r²SCAN gives an O atom (bonded to 3 Ga; 3.17 Å from the defect) (the higher in coupling of 2 such) at an O vacancy (charge +2; the missing O was bonded to 3 Ga; nearest metals Ga at 1.9 Å, Ga at 2.8 Å, Ga at 2.9 Å, Ga at 3.1 Å and Ga at 3.6 Å) in amorphous ternary oxide containing gallium and zinc in a mole ratio of 5 to 1 (remark: such values missed their lab check; a learned potential made the glass; includes a lasting rearrangement of the glass) a quadrupole coupling C_Q of ¹⁷O of 6.41 MHz and a field-gradient asymmetry η of 0.08. HSE06 on r2SCAN geometries predicts that an O atom (bonded to 3 In and 1 Zn; 3.00 Å from the defect) at interstitial H (charge +1; as a hydroxyl; nearest metals Zn at 2.4 Å, In at 2.6 Å, In at 2.8 Å, In at 2.8 Å and In at 3.4 Å) in amorphous ternary oxide containing indium and zinc in a mole ratio of 2 to 1 (remark: such values missed their lab check; a learned potential made the glass; includes a lasting rearrangement of the glass) has a quadrupole coupling C_Q of ¹⁷O of -2.94 MHz. HSE06 on r2SCAN geometries gives an O atom (bonded to 1 In and 3 Zn; 3.36 Å from the defect) at interstitial H (charge +1; as a hydroxyl; nearest metals Zn at 2.4 Å, Zn at 2.4 Å, Zn at 2.5 Å, In at 2.7 Å and Zn at 2.8 Å) in amorphous In-Ga-Zn-O (In:Ga:Zn = 1:1:2) (remark: such values missed their lab check; a learned potential made the glass; includes a lasting rearrangement of the glass) a quadrupole coupling C_Q of ¹⁷O of -2.22 MHz. LAK on r2SCAN geometries predicts that an O atom (bonded to 1 In, 1 Ga and 2 Zn; 2.79 Å from the defect) at interstitial H (charge -1; as H on metal; nearest metals Zn at 1.7 Å, Zn at 1.9 Å, Zn at 2.0 Å, Zn at 3.1 Å and Zn at 3.4 Å) in amorphous In-Ga-Zn oxide (In:Ga:Zn = 1:3:6) (remark: such values missed their lab check; a learned potential made the glass; usually not the lowest form at this charge; includes a lasting rearrangement of the glass) has a quadrupole coupling C_Q of ¹⁷O of -2.66 MHz. HSE06 on r2SCAN geometries predicts that an O atom (bonded to 2 In and 2 Zn; 3.54 Å from the defect) at an O vacancy holding one H (charge +1; as H on metal; the missing O was bonded to 1 In, 2 Ga and 1 Zn; nearest metals Ga at 1.9 Å, In at 2.4 Å, Zn at 2.5 Å, Ga at 2.6 Å and Ga at 3.5 Å) in amorphous In-Ga-Zn-O (In:Ga:Zn = 3:2:1) (remark: such values missed their lab check; a learned potential made the glass) has a quadrupole coupling C_Q of ¹⁷O of 3.36 MHz. LAK on r2SCAN geometries gives an O atom (bonded to 3 Ga; 3.18 Å from the defect) at interstitial H (charge +1; as a hydroxyl; nearest metals Ga at 2.4 Å, Ga at 2.4 Å, Ga at 2.8 Å, Zn at 2.9 Å and Ga at 3.0 Å) in amorphous In-Ga-Zn oxide (In:Ga:Zn = 1:4:1) (remark: such values missed their lab check; a learned potential made the glass) a quadrupole coupling C_Q of ¹⁷O of 4.96 MHz. HSE06 on r2SCAN geometries predicts that an O atom (bonded to 3 In and 1 Zn; 3.05 Å from the defect) at an O vacancy (charge +2; the missing O was bonded to 2 In and 1 Ga; nearest metals Ga at 2.1 Å, In at 2.4 Å, In at 2.4 Å, Zn at 2.9 Å and In at 3.5 Å) in amorphous In-Ga-Zn oxide (In:Ga:Zn = 10:1:1) (remark: such values missed their lab check; a learned potential made the glass) has a quadrupole coupling C_Q of ¹⁷O of 4.33 MHz. r²SCAN predicts that an O atom (bonded to 1 In and 2 Ga; 2.59 Å from the defect) at interstitial H (charge -1; as H on metal; nearest metals In at 1.8 Å, In at 2.3 Å, Ga at 2.5 Å, In at 3.2 Å and Ga at 3.5 Å) in amorphous In-Ga oxide (In:Ga = 2:1) (remark: such values missed their lab check; a learned potential made the glass; usually not the lowest form at this charge) has a quadrupole coupling C_Q of ¹⁷O of 5.41 MHz and a field-gradient asymmetry η of 0.47. LAK on r2SCAN geometries predicts that an O atom (bonded to 2 Ga and 1 Zn at 1.81 to 2.01 Å) in amorphous In-Ga-Zn-O (In:Ga:Zn = 1:2:1) (no defects, quench #6) (remark: such values missed their lab check; a learned potential made the glass) has a quadrupole coupling C_Q of ¹⁷O of 4.75 MHz. LAK on r2SCAN geometries gives an O atom (bonded to 3 In and 1 Zn at 2.08 to 2.32 Å) in amorphous ternary oxide containing indium and zinc in a mole ratio of 5 to 1 (no defects, quench #7) (remark: such values missed their lab check; a learned potential made the glass) a quadrupole coupling C_Q of ¹⁷O of 1.61 MHz. r²SCAN gives an O atom (bonded to 1 In and 3 Zn; 3.11 Å from the defect) at an O vacancy holding one H (charge +1; as H on metal; the missing O was bonded to 1 In and 3 Zn; nearest metals Zn at 2.0 Å, In at 2.2 Å, Zn at 2.3 Å, In at 3.0 Å and Zn at 3.1 Å) in amorphous ternary oxide containing indium and zinc in a mole ratio of 1 to 1 (remark: such values missed their lab check; a learned potential made the glass; includes a lasting rearrangement of the glass) a quadrupole coupling C_Q of ¹⁷O of 2.79 MHz and a field-gradient asymmetry η of 0.62. LAK on r2SCAN geometries predicts that an O atom (bonded to 1 In and 2 Ga; 2.70 Å from the defect) at an O vacancy with two H 3.5 and 4.1 Å away (charge 0; as two H on metals; the missing O was bonded to 1 In and 2 Ga; the metals nearest to the vacant site are Ga at 2.0 Å, In at 2.0 Å, Ga at 2.3 Å, In at 3.0 Å and In at 3.5 Å) in amorphous ternary oxide containing indium and gallium in a mole ratio of 1 to 2 (remark: such values missed their lab check; a learned potential made the glass) has a quadrupole coupling C_Q of ¹⁷O of 6.28 MHz.